DFT results

| formula | space group | system | theory | remark | result |
|---|---|---|---|---|---|
| strontium iron oxide Sr2Fe3O5 | Cmmm, #65 | - | PBEsol | - | average DOS within approximately ±0.2 eV of the Fermi level 0.642 states/eV per atom; spin polarisation near the Fermi level -54.80 %; largest atomic spin magnetic moment 2.830 Bohr magnetons |
| indium lead iron chloride In2PbFeCl6 | R-3, #148 | -2.4% strain applied along the [11-20] axis | MS-B86bl | - | average DOS within approximately ±0.2 eV of the Fermi level 0.519 states/eV per atom; spin polarisation near the Fermi level -100 %; largest atomic spin magnetic moment 3.533 Bohr magnetons |
| iron gallium germanide Fe6GaGe | P4/mmm, #123 | - | r2SCAN+SOC | - | average DOS within approximately ±0.2 eV of the Fermi level 0.421 states/eV per atom; largest atomic spin magnetic moment 2.547 Bohr magnetons; maximum on-site orbital magnetic moment (absolute value) 0.050 Bohr magnetons |
| hafnium platinum boride Hf2Pt6B | Fm-3m, #225 | - | HSE06 | - | average DOS within approximately ±0.2 eV of the Fermi level 0.571 states/eV per atom |
| Cr2Os | Fd-3m | - | r2SCAN | - | average DOS within approximately ±0.2 eV of the Fermi level 0.736 states/eV per atom |
| CrTi2HfN4 | Cmmm | - | WC | - | average DOS within approximately ±0.2 eV of the Fermi level 0.407 states/eV per atom; spin polarisation near the Fermi level -15.20 %; largest atomic spin magnetic moment 1.436 Bohr magnetons |
| TiAu6Zn intermetallic | P4/mmm, #123 | - | vdW-DF-C09 | - | average DOS within approximately ±0.2 eV of the Fermi level 0.842 states/eV per atom; largest atomic spin magnetic moment 0.000 Bohr magnetons |
| GeSb2Se2Te2 | R-3m, #166 | - | LDA | - | average DOS within approximately ±0.2 eV of the Fermi level 0.458 states/eV per atom |
| CoCu7 intermetallic | P2/m, #10 | - | PBEsol | - | average DOS within approximately ±0.2 eV of the Fermi level 0.529 states/eV per atom; spin polarisation near the Fermi level -39.80 %; largest atomic spin magnetic moment 1.317 Bohr magnetons |
| MnFe3Co2Ni2 | Amm2 | at 15 GPa | PBEsol | - | average DOS within approximately ±0.2 eV of the Fermi level 1.131 states/eV per atom; spin polarisation near the Fermi level 20.51 %; largest atomic spin magnetic moment 2.113 Bohr magnetons |
| bcc Ta | - | ε_biax = +0.5% in the (111) plane | GAM | - | average DOS within approximately ±0.2 eV of the Fermi level 1.332 states/eV per atom; mean magnitude of the group velocity on the Fermi surface 5.520 10⁵ m/s; E_strain 1.000 meV atom⁻¹; half-trace of the in-plane stress tensor (compression negative) 2.042 GPa |
| ordered Mg0.5Zn0.5LaGe | Immm, #71 | same cell size and shape as MgZnLa2Sn2 | HSE06 | - | average DOS within approximately ±0.2 eV of the Fermi level 0.359 states/eV per atom; isotropic shear modulus μ (Hill approximation) 30.94 GPa; VRH Young's modulus 71.82 GPa; VRH Poisson's ratio 0.161; polycrystalline P-wave velocity 3.858 km/s; transverse wave speed cT in a polycrystalline solid 2.453 km/s |
| Zr3AlN | Cmcm | +0.8% biaxial strain in the (010) plane | r2SCAN+D3(BJ)-ATM | - | average DOS within approximately ±0.2 eV of the Fermi level 0.517 states/eV per atom |
| SnZrSe2Te2 | Cm, #8 | - | HSE06+D3(BJ) | - | average DOS within approximately ±0.2 eV of the Fermi level 0.159 states/eV per atom |
| vanadium selenide VSe | P63/mmc, #194 | ε_biax = +1% in the (0001) plane | r2SCAN | not the ground state; doubtful: the average over energy may be far from the value at the Fermi level itself, and can even change the other way | average DOS within approximately ±0.2 eV of the Fermi level 0.092 states/eV per atom |
| RuCo3Al4 intermetallic | P4/mmm, #123 | - | LDA | - | average DOS within approximately ±0.2 eV of the Fermi level 0.318 states/eV per atom |